Simulation summary

According to r2SCAN+rVV10, (3-aminopropyl)triethoxysilane adsorbed on bare Cu(111) (coverage 0.67 per nm², intact) has a minimum N-Cu distance between adsorbate N and surface Cu of 2.10 Å, a largest Δr(C–N) upon adsorption of 0.017 Å, a largest Δr(Si–O) upon adsorption of 0.014 Å and a largest Δr(C–H) upon adsorption of 0.011 Å.
According to r2SCAN+rVV10, imidazole adsorbed on bare Cu2O(111) (coverage 0.81 per nm², intact) has a minimum N-Cu distance between adsorbate N and surface Cu of 1.86 Å and a largest Δr(C–N) upon adsorption of 0.016 Å.